We ran r²SCAN on Ni7Ge4 (space group P-6m2, no. 187) and found that its density of states within about 0.4 eV of the Fermi level is 0.525 states/eV per atom.